crystal	symmetry	case	theory	remark	result
monoclinic hafnium(IV) oxide	-	Si–F complex (Si_Hf–F_O), charge 0, spin 1/2, on the O site with 3 Hf at a mean 2.08 Å, about C1 symmetry, nucleus: O with 3 Hf at 2.09 to 2.16 Å, 2.49 Å from the atom with the most spin	r2SCAN on HSE06 geometries	-	net unpaired spin inside the atomic Voronoi polyhedron 0.042 electrons
a (101) superlattice of rutile TiO2 and HfO2	-	3 and 1 cation planes in turn, stress-free, space group Pc	GGA-PBEsol	not checked against measurements; the rutile cell can't hold a distortion that may lower it	calculated energy gap 2.10 eV
α-quartz SiO2	P3221	Ga on Si's site next to P on Si's site, in its lowest form at each charge	DD-r2SCAN	not checked against measurements	(+1/0) defect level above the top of the valence band 2.22 eV; linear pressure coefficient of ε(+1/0) − E_VBM 13 meV/GPa; ∂(E_CBM − ε(+1/0))/∂P 116 meV/GPa
AlN(10-10), clean surface	-	band of the Al-N stretch of N bonded to Al and two C (mixed with the symmetric N-C stretch of CH3 bonded to N; one mode per cell) at the reacting site after the step SiMe3(NMe2) → SiMe3* + NMe2*, slab model with a cell area of 0.9 nm²	rev-vdW-DF2	the product may have lower forms	mean bond length ⟨r⟩ of the stretching bonds 1.840 Å
Mo(110), with half a layer of O in threefold hollows (2×1)	-	Co atom (in C12H10Co2O6; bonded to 4 C and Co, and to 2 Mo of the surface) of reacted dicobalt hexacarbonyl tert-butylacetylene (rearranged), coverage 0.55 per nm²	PBEsol ΔSCF on r2SCAN+rVV10 geometries	its lab check passed, but had no case like this; its calibration, in a metal, may not carry over; other products may be lower; less sure for a transition metal in a compound	E_B(Co 2p3/2) (E_F = 0, calibrated to one experimental line) 779.83 eV
YAG (yttrium aluminium garnet)	Ia-3d	K incorporated on the Y sublattice (K_Y)	HSE	-	d_NN(K–O) at q = +1 2.44 Å; off-centre displacement of the K atom at charge +1 0.05 Å; d_NN(K–O) at q = 0 2.46 Å; off-centre displacement of the K atom at charge 0 0.01 Å; d_NN(K–O) at q = -1 2.47 Å; off-centre displacement of the K atom at charge -1 0.02 Å
[V(H2O)6]³⁺ + C2H3O2⁻ ⇌ [V(C2H4O2)(OH)(H2O)4]²⁺ + H2O in water	-	ligand, in any protonation state: acetate	r2SCAN-D4/SMD//B3LYP-D4 with 12 explicit outer waters	the same calculation in ωB97M-V/SMD missed its lab check; the method's mean absolute error on like measurements is 2.9 log units	lg K for complex formation at 25 °C 3.7
amorphous Si2N2O terminated with 1.7 NH2, 3.4 OH and 3.4 NH groups per nm²	-	etch step (*NH)(*O)Si(OH)2 + H2O(g) + H2O(g) → (*O)Si(OH)3 + *NH2 + H2O(g) (H2O breaking the Si-N back bond, with a second H2O as the proton's relay; once the site has reacted with 1 H2O), Si site, reactant r(Si-O) = 1.62, 1.63, 1.66 Å and r(Si-N) = 1.71 Å, rupture of the 1.71 Å bond, A_cell = 1.18 nm²	transition-state theory on r2SCAN+rVV10	this method missed its lab check on barriers; a higher saddle may lie on the way; its edge-sharing tetrahedra may be unusually reactive; one patch of a glass that a learned potential made; one site of one small amorphous model; the products lie above the transition state; the surface is metastable, as it has a lower form	log10 k (k in s⁻¹, reaction from the adsorbed state, 25 °C) -21.6; log10 k (k in s⁻¹, reaction from the adsorbed state, 250 °C) -7.3; log10 k (k in s⁻¹, reaction from the adsorbed state, 600 °C) 0.4
the gas-phase dissociative electron attachment e⁻ + NbF4(NEtMe) → NbF3(NEtMe)⁻ + F	-	-	PBE0-D3(BJ)//ωB97X-D3(BJ)	not checked against measurements	thermochemical threshold at 0 K 4.56 eV
V-doped 4H-SiC (P6₃mc, 3.0×10²¹ cm⁻³, 6.25% of Si sites substituted)	-	periodic array of neutral dopants, site beside 4 C (quasi-cubic), at the undoped r2SCAN lattice, no spin-orbit coupling	LAK on r2SCAN geometries	not checked against measurements	mean energy of the lowest V d resonance in the majority spin channel of the conduction band relative to the VBM 3.31 eV; lower band edge of the lowest majority-channel V d resonance in the conduction band with respect to the VBM 2.74 eV; top of the lowest V d level for majority spin inside the conduction band, VBM-referenced 3.78 eV; electron filling of the lowest-lying majority-spin vanadium d level within the conduction band 0.0 %; V weight of the lowest majority-spin V d level in the conduction band 62 %
β-ZrF4(100) surface	-	ligand transfer F* + CH3OH → OCH3* + HF, which hands OCH3 to a top Zr atom (originally bonded to 6 F), in-plane supercell area: 1.54 nm2	RPBE//r2SCAN+rVV10	not checked against measurements	reactant adsorption energy before reaction (negative means binding) -0.52 eV; net reaction energy including product desorption, relative to the separated reactants 0.14 eV; reaction energy from the separated reactants to the adsorbed products, before desorption 0.46 eV; product desorption energy -0.32 eV
perovskite CaTiO3 with 1 K for Ca and 1 Nb for Ti per 8 formula units	-	one special quasirandom structure, stress-free, space group P1, pseudo-cubic axes ordered a ≤ b ≤ c	r2SCAN+rVV10	not checked against measurements; the perovskite cell's tilts and polarity may come from its cation order	average bond angle at anions shared by neighboring octahedra 156.3 °; maximum deviation of the cell angles from 90° 0.7 °
Ru	#194	defect pair of copper and off-center chlorine, each replacing one ruthenium atom,, separated by 2.73 Å, their lattice sites by 2.65 Å, 2 host atoms adjacent to both, 4 Ru around Cl, 96-site supercell	r²SCAN	-	change in relaxation volume upon pair formation -0.3 Å^3; largest shift in position of any host atom 0.08 Å; q_Bader(Cu) 0.08 e; shortest Cu-Ru interatomic distance 2.61 Å; displacement of Cu from the ideal lattice site 0.07 Å; q_Bader(Cl) -0.49 e
HfO2 on Si(001)	-	O atom (bonded to 3 Hf at 2.05 to 2.28 Å; 4.0 Å from the defect's centre; 2.8 Å into the amorphous HfO2 from the interface) at an O vacancy with added 2 H (charge 0; at the interface) in a stack	HSE06 ΔSCF	atoms' shifts narrowly missed their lab check; one small model of the interface	O 1s binding energy shift relative to the average inside the defect-free amorphous HfO2 -0.63 eV
nitrogen on the oxygen site near the interface of SiO2 on polar-face GaN	-	1.3 Å from the Ga-face GaN (0001) interface (interface 1) into the amorphous SiO2, bonded to 1 Ga + 1 Si	HSE	one site in one model; a metastable level; includes a wider rearrangement of the stack; this method missed its lab check	(+2/+1) charge transition level above the VBM of GaN 0.83 eV; conduction band minimum of GaN minus the (+2/+1) charge transition level 2.38 eV; trap energy E_T − E_V for the +2/+1 transition, with respect to the a-SiO2 valence band 1.87 eV; thermodynamic transition level (+2/+1), energy below the conduction band minimum of amorphous SiO2 5.60 eV
Si2CN4 (silicon carbodiimide nitride)	Aea2	interstitial Ta (Ta_i)	r2SCAN with HSE06 band edges	a lower state may be missing; spin-orbit coupling matters here, and is left out; less sure for a partly filled d or f shell; an unsure finite-size correction; the carriers may be the host's own; a charge may not be stable; the host's gap may be too narrow	(−1/−3) defect level above the top of the valence band 5.23 eV; (−1/−3) defect level below the bottom of the conduction band 0.54 eV
amorphous Ga-Zn oxide (Ga:Zn = 2:1)	-	Ga atom (bonded to 4 O; 3.50 Å from the defect) at interstitial H (charge +1; as a hydroxyl; nearest metals Ga at 2.4 Å, Ga at 2.5 Å, Zn at 2.5 Å, Ga at 2.6 Å and Ga at 3.4 Å)	LAK on r2SCAN geometries	such values missed their lab check; a learned potential made the glass; includes a lasting rearrangement of the glass	⁷¹Ga quadrupole coupling C_Q (eQV_zz/h) -6.8 MHz
zincite (zinc monoxide)	-	Sb incorporated on the Zn sublattice (Sb_Zn), total magnetic moment 0 μB for q = +3 and 1 μB for q = +2, metastable configuration at q = +3	r2SCAN + one-dimensional multiphonon theory with HSE06 coupling	one charge is never the lowest (negative U); from an extrapolated curve; near or past the s-wave limit, so it only shows fast capture; such values missed their lab check badly, and real capture can be far faster	electron capture cross section by direct multiphonon emission at 300 K for the defect in charge state +3 3.4e-12 cm²
isolated Al atom adsorbed on the basal plane of single-layer 1T-PtS2	-	-	GGA-PBEsol	the same calculation in r2SCAN+rVV10 missed its lab check on metal adatoms; the adatom is metastable, as it's lower once it enters or rearranges the surface	E_ads (vs. isolated atom, negative = bound) -2.400 eV
supported cluster of 3 iron atoms on bare β-Si3N4(0001)	-	adsorbed without reacting with the surface	r2SCAN+rVV10	this method missed its lab check; an atom lies within the surface; the surface is metastable, as it has a lower form	energy of the heaped or upright form relative to the flat-lying form 1.08 eV
wurtzite GaN	P63mc	Pt on Ga's site, charge -1, 2 unpaired electrons, no free-carrier scattering, averaged over directions	PBEsol (partly with r2SCAN force constants) + T-matrix and Boltzmann transport	the same calculation in r2SCAN missed its lab check on dopants that give free carriers; the defect's scattering is probably a little low; leaves out scattering by the defect's spin or reorientation; rough, as it's largely extrapolated to long waves	lattice part of the thermal conductivity at 300 K with 1 × 10²¹ defects per cm³ 15.1 W/m·K
a-Ga-Zn-O (cation ratio Ga:Zn = 1:1)	-	O atom (neighbours Ga at 1.88 Å (which has 4 O), Zn at 1.93 Å (4 O), Ga at 1.96 Å (5 O)), defect-free, melt-quenched sample 1, broadened by 1 eV, energy scale aligned to the experimental peak of ZnO	LAK with a full core hole on r2SCAN geometries	such values missed their lab check; a learned potential made the glass	photon energy at which the O K-edge absorption cross section first reaches 0.25 Mb 532.20 eV; centre of gravity of the oxygen K-edge X-ray absorption spectrum over 528–548 eV 538.70 eV; energy of the 1st of 4 peaks in the oxygen K-edge X-ray absorption spectrum 533.9 eV; energy position of oxygen K-edge XANES peak 2 of 4 535.8 eV; O K-edge photoabsorption peak location (no. 3 of 4) 540.6 eV; O K-edge XAS peak position (4th of 4 peaks) 546.7 eV
InGaZnO4	P2/m	Li on Zn's site next to N on O's site, with its cations ordered, on the O site with 2 Ga + 2 Zn neighbours at a mean 2.03 Å, net spin 2 μB at charge +2 and 1 μB at charge +1, in a metastable form at charge +2	r2SCAN + one-dimensional multiphonon theory with HSE06 coupling	one charge is never the lowest (negative U); one charge would lose its carrier to a band; from an extrapolated curve; depends on where the coupling is taken; such values missed their lab check badly, and real capture can be far faster	electron capture cross section by direct multiphonon emission at 300 K for the defect in charge state +2 1.9e-14 cm²
alpha-Al2O3	R-3c	Y on Al's site next to a vacancy of O, charge +2, atom: Y with 8 O at 2.08 to 3.03 Å, part of the defect	HSE06 ΔSCF on r2SCAN geometries	such values missed their lab check, which had only other elements	Y 3d BE shift referenced to the yttrium-on-aluminum defect with charge 0 2.21 eV
inward diffusion of C at the Al-terminated Al3Ti(110) surface	-	1.4 C atoms/nm², from its most stable site on the surface to that up to 2.15 Å deep	RPBE on rescaled rev-vdW-DF2 geometries	not checked against measurements	E_a (overall, without ZPE) 0.53 eV
amorphous In-Ga-Zn oxide (In:Ga:Zn = 1:4:1)	-	O atom (of a hydroxyl; neighbours Ga at 1.93 Å (which has 5 O), Zn at 1.99 Å (3 O), In at 2.45 Å (5 O); H at 0.999 Å; 1.0 Å from the defect) at interstitial H (charge -1; as a hydroxyl; nearest metals Ga at 2.4 Å, Zn at 2.5 Å, Ga at 2.8 Å, In at 2.8 Å and Zn at 3.0 Å)	r2SCAN ΔSCF	a learned potential made the glass; metals trap two of the electrons, and in HSE06 such forms are almost never as stable as charge +1; without the cell's charged background, about 0.2 eV higher per unit of positive charge	oxygen 1s core-level binding energy minus its mean value in the film without defects 0.63 eV
HfZrO4	Pc	Al on Hf's site next to C on O's site, polar orthorhombic phase, Hf and Zr in alternate (001) planes, charge 0, spin 1/2, on the O site with 2 Hf and 1 Zr at a mean 2.11 Å, about C1 symmetry, nucleus: Hf with 7 O at 2.09 to 2.28 Å, 3.11 Å from the atom with the most spin	DD-PBE0 on HSE06 geometries	-	net unpaired spin inside the atomic Voronoi polyhedron 0.007 electrons
surface-bound Al(CH3CH(CH2)CH3)2(acac) on RuAl(110) terminated by both aluminum and ruthenium atoms	-	acac: acetylacetonate	r2SCAN+rVV10//rev-vdW-DF2	the same calculation in rev-vdW-DF2 missed its lab check on binding energies; the slab's lower magnetic state isn't used	Gibbs adsorption energy within the harmonic approximation at 200 °C and 10 Pa -1.30 eV; Gibbs adsorption energy within the harmonic approximation at 300 °C and 10 Pa -0.92 eV; Gibbs adsorption energy within the harmonic approximation at 400 °C and 10 Pa -0.56 eV
Cl-terminated Si(100)-(2×1) (one Cl per dimer atom)	-	Si atom (in Cl2Si; bonded to 2 Cl, and to Cl and Si of the surface) of reacted SiCl2 (turned into Cl3Si (with Cl from the slab, on Si)), coverage = 0.85/nm2	r2SCAN on r2SCAN+rVV10 geometries	other products may be lower	Bader effective charge of silicon in the ground state 2.04 e; Q_Bader of Si (final state, incl. core-hole charge) 1.37 e; extra electrons in the adsorbate's Bader volumes with the core hole relative to the ground state (overestimate of charge transfer) 1.00
N2H4 adsorption on clean Ia-3 Y2O3(111)	-	undissociated, 0.52 molecules/nm²	r2SCAN+rVV10	-	ΔE_ads (negative means binding) -1.52 eV
In-Ga-Zn oxide (amorphous, 4:1:1 metal atomic ratio)	-	In atom (with a share of the trapped electrons; neighbours O at 2.09, 2.14, 2.15 and 2.20 Å; nearest metal In at 2.77 Å; 5.42 Å from the defect) at interstitial H (charge -1; as a hydroxyl; nearest metals Ga at 2.5 Å, Ga at 2.5 Å, In at 2.6 Å, In at 2.7 Å and In at 2.8 Å)	LAK ΔSCF on r2SCAN geometries	not checked against measurements; a learned potential made the glass; the structure isn't a minimum in HSE06; metals trap two of the electrons, and in HSE06 such forms are almost never as stable as charge +1; without the cell's charged background, about 0.2 eV higher per unit of positive charge	indium 3d core-level binding energy minus its mean value in the film without defects -0.29 eV
baddeleyite (zirconium(IV) oxide)	-	Sr–N complex (Sr_Zr–N_O), charge state -1, 3-fold coordinated O site, C1 symmetry	r²SCAN	-	d(N–O) at the defect 1.521 Å; total spin magnetic moment 0 μ_B